DFT results

4H-SiC (#186), pair made of substitutional Cl on the C site and a Si-site vacancy (ClC–VSi), 4H polytype, charge +2, spin 3/2, on the hexagonal site of Si and the quasi-cubic site of C, about Cs symmetry / PBEsol on HSE06 geometries (remark: such values missed their lab check; a state with opposed spins is lower; the ground state is unsure; not corrected for spin contamination; values under 150 MHz may be the supercell's) / spin-spin contribution to the zero-field splitting D: 1090 MHz / absolute value of the rhombic ZFS parameter E (spin-spin part): 3 MHz
low quartz (SiO₂), pair made of substitutional Ge on the Si site and a native O interstitial (Ge_{Si}–Oᵢ), charge +2, spin 1, about C1 symmetry / DD-PBE0 on HSE06 geometries (remark: such values missed their lab check; not corrected for spin contamination) / spin-spin contribution to the zero-field splitting D: 64685 MHz / absolute value of the rhombic ZFS parameter E (spin-spin part): 288 MHz
rutile TiO₂, Ti-site vacancy (VTi), charge 0, spin 1, about C1 symmetry / DD-PBE0 on HSE06 geometries (remark: such values missed their lab check; the state is in doubt; not corrected for spin contamination) / spin-spin contribution to the zero-field splitting D: 52784 MHz / absolute value of the rhombic ZFS parameter E (spin-spin part): 438 MHz
C (#227), O–vacancy pair (OC–VC), charge -1, spin 3/2, about Cs symmetry / PBEsol on HSE06 geometries (remark: such values missed their lab check; the ground state is unsure; not corrected for spin contamination) / spin-spin contribution to the zero-field splitting D: -1063 MHz / absolute value of the rhombic ZFS parameter E (spin-spin part): 233 MHz
diamond cubic Si (Fd-3m), Al on Si's site next to a vacancy of Si, charge -1, spin 1, about D3d symmetry / hybrid DFT (HSE06) (remark: such values missed their lab check; the ground state is unsure; not corrected for spin contamination) / spin-spin contribution to the zero-field splitting D: 231 MHz / absolute value of the rhombic ZFS parameter E (spin-spin part): 0.00 MHz
ZnO (zinc oxide), pair made of substitutional N on the O site and a Zn-site vacancy (NO–VZn), charge +1, spin 1, about C1 symmetry / DD-PBE0 on HSE06 geometries (remark: such values missed their lab check; not corrected for spin contamination) / spin-spin contribution to the zero-field splitting D: 34667 MHz / absolute value of the rhombic ZFS parameter E (spin-spin part): 211 MHz
AlN (aluminum nitride), native N interstitial (Nᵢ), charge +1, spin 1, about Cs symmetry / r2SCAN on HSE06 geometries (remark: such values missed their lab check; not corrected for spin contamination; values under 150 MHz may be the supercell's) / spin-spin contribution to the zero-field splitting D: 19430 MHz / absolute value of the rhombic ZFS parameter E (spin-spin part): 2 MHz
monoclinic HfO₂ (#14), pair made of substitutional N on the O site and substitutional N on the O site (NO–NO), charge +2, spin 1, on the O site with 3 Hf at a mean 2.08 Å and the O site with 3 Hf at a mean 2.08 Å, about C1 symmetry / DD-PBE0 on HSE06 geometries (remark: such values missed their lab check; not corrected for spin contamination; values under 150 MHz may be the supercell's) / spin-spin contribution to the zero-field splitting D: 18225 MHz / absolute value of the rhombic ZFS parameter E (spin-spin part): 84 MHz